Calculated properties

crystal  symmetry  case  theory  mean phonon thermal conductivity κph at 300 K from the Peierls-Boltzmann equation with a learned interatomic potential [W/m·K]  κL along the highest-κL direction (BTE, MLIP, 300 K) [W/m·K]  LTC in the most thermally resistive direction at 300 K from the phonon Boltzmann equation with MLIP force constants [W/m·K]  ratio of maximum to minimum directional lattice thermal conductivity at 300 K from the Boltzmann transport equation with a machine learning interatomic potential  isotropic average of κl at 300 K in the absence of isotopic disorder (MLFF-based Boltzmann transport calculation) [W/m·K]  average fractional linewidth Γ/ω at T = 300 K from the phonon BTE with an ML potential [%]
HgBe4Te5  R3m  temperature: 300  Boltzmann equation in PET-MAD, on a structure that the potential relaxed and DFT didn't  5.53  7.53  1.52  4.95  5.96  1.75